reaction In(O2CH)(g) + e⁻ → In⁺(g) + O2CH(g) + 2e⁻; r2SCAN-D4//ωB97X-D3(BJ) (remark: not checked against measurements); thermochemical threshold energy at 0 K: 10.16 eV
gas-phase ion-pair formation e⁻ + guan → (CH3)2NC(N)NCH(CH3)2⁺ (rearranged) + iPr⁻ + e⁻, parent molecule: the neutral radical of the N,N'-diisopropyl-2-dimethylamidoguanidinato ligand; PBE0-D3(BJ)//ωB97X-D3(BJ) (remark: not checked against measurements); thermochemical threshold energy at 0 K: 8.27 eV
the gas-phase ion-pair formation e⁻ + InCl2(OSiH3) → InCl(OSiH3)⁺ + Cl⁻ + e⁻; ωB97M-V//ωB97X-D3(BJ) (remark: not checked against measurements); thermochemical threshold energy at 0 K: 8.01 eV
the gas-phase dissociative electron attachment e⁻ + MoO2H → MoO2 + H⁻; CCSD(T)//ωB97X-D3(BJ) (remark: not checked against measurements; some of this molecule's thresholds have a large triples correction); thermochemical threshold energy at 0 K: 2.34 eV
electron-impact cracking of SF2Br gas to SF2⁺ + Br + 2e⁻; CCSD(T)//ωB97X-D3(BJ) (remark: not checked against measurements); thermochemical threshold energy at 0 K: 10.44 eV
electron-impact cracking of CHF3 gas to CHF2⁺ + F + 2e⁻; CCSD(T)//ωB97X-D3(BJ); thermochemical threshold energy at 0 K: 14.10 eV
the gas-phase ion-pair formation e⁻ + BMe2(NH2) → BMe2⁺ + NH2⁻ + e⁻; CCSD(T)//ωB97X-D3(BJ) (remark: not checked against measurements); thermochemical threshold energy at 0 K: 11.15 eV
dissociative attachment (e + Pt(OAc) → OAc⁻ + Pt, gas phase); r2SCAN-D4//ωB97X-D3(BJ) (remark: not checked against measurements; a ground state's spin is unsure); thermochemical threshold energy at 0 K: 0.05 eV
gas-phase dissociative ionization e⁻ + Me-amd → CH3NC(CH3)N⁺ (rearranged) + CH3 + 2 e⁻, parent molecule: the neutral radical of the N,N'-dimethylacetamidinato ligand; B2GP-PLYP-D3(BJ)//ωB97X-D3(BJ) (remark: not checked against measurements); thermochemical threshold energy at 0 K: 9.60 eV
gas-phase dissociative electron attachment e⁻ + InMe2(SiMe3) → InMe(SiMe3)⁻ + CH3; r2SCAN-D4//ωB97X-D3(BJ) (remark: not checked against measurements); thermochemical threshold energy at 0 K: 1.16 eV
gas-phase dissociative ionization e⁻ + ZrCp(NH2) → Zr(NH2) + Cp⁺ + 2 e⁻; PBE0-D3(BJ)//ωB97X-D3(BJ) (remark: not checked against measurements; a ground state's spin is unsure); thermochemical threshold energy at 0 K: 12.90 eV
Cl⁻ production by DEA to gas-phase GaCl2(OH2) with GaCl(OH2) as the neutral fragment; ωB97M-V//ωB97X-D3(BJ) (remark: not checked against measurements); thermochemical threshold energy at 0 K: -1.32 eV
gas-phase ion-pair formation e⁻ + Hf(CH2Ph)Cl3 → HfCl3⁻ + CH2Ph⁺ + e⁻; r2SCAN-D4//ωB97X-D3(BJ) (remark: not checked against measurements); thermochemical threshold energy at 0 K: 9.05 eV
gas-phase DEA reaction Sb(CF3)Cl2 + e⁻ → Sb(CF3)Cl⁻ + Cl; r2SCAN-D4//ωB97X-D3(BJ) (remark: not checked against measurements); thermochemical threshold energy at 0 K: 1.33 eV
gas-phase ion-pair formation e⁻ + tBuNH2 → CH3C(CH2)(CH3)NH2⁺ (rearranged) + H⁻ + e⁻, parent molecule: tert-butylamine; r2SCAN-D4//ωB97X-D3(BJ) (remark: not checked against measurements); thermochemical threshold energy at 0 K: 8.36 eV
gas-phase DEA reaction GaHBr2 + e⁻ → GaBr2⁻ + H; ωB97M-V//ωB97X-D3(BJ) (remark: not checked against measurements); thermochemical threshold energy at 0 K: 0.00 eV
Cl⁻ production by DEA to gas-phase LaCl3(OH2) with LaCl2(OH2) as the neutral fragment; ωB97M-V//ωB97X-D3(BJ) (remark: not checked against measurements); thermochemical threshold energy at 0 K: 2.01 eV
gas-phase dissociative electron attachment e⁻ + SnMe3Et → SnMe3⁻ + C2H5; B2GP-PLYP-D3(BJ)//ωB97X-D3(BJ) (remark: not checked against measurements); thermochemical threshold energy at 0 K: 1.20 eV
neutral loss of CO on electron ionization of gaseous AlBr3(CO) (products: AlBr3⁺ + CO + 2 e⁻); ωB97M-V//ωB97X-D3(BJ) (remark: not checked against measurements); thermochemical threshold energy at 0 K: 10.87 eV
gas-phase dissociative ionization e⁻ + ZrCl4(SMe2) → ZrCl3(SMe2) + Cl⁺ + 2 e⁻; B2GP-PLYP-D3(BJ)//ωB97X-D3(BJ) (remark: not checked against measurements); thermochemical threshold energy at 0 K: 17.69 eV
gas-phase dissociative electron attachment e⁻ + YCl3(NCMe) → YCl2(NCMe) + Cl⁻, NCMe: acetonitrile; PBE0-D3(BJ)//ωB97X-D3(BJ) (remark: not checked against measurements); thermochemical threshold energy at 0 K: 1.49 eV
electron-induced ion-pair dissociation of gaseous SnCl3(OCH2CF3) into the SnCl3⁻ anion and a rearranged OCH2CF3⁺ cation; B2GP-PLYP-D3(BJ)//ωB97X-D3(BJ) (remark: not checked against measurements); thermochemical threshold energy at 0 K: 6.86 eV
electron-impact cracking of PdH2 gas to PdH⁺ + H + 2e⁻; ωB97M-V//ωB97X-D3(BJ) (remark: not checked against measurements; a species has a lower, rearranged form); thermochemical threshold energy at 0 K: 9.62 eV
gas-phase dissociative ionization e⁻ + AlH(OMe) → AlH⁺ + OCH3 + 2 e⁻; r2SCAN-D4//ωB97X-D3(BJ) (remark: not checked against measurements); thermochemical threshold energy at 0 K: 11.57 eV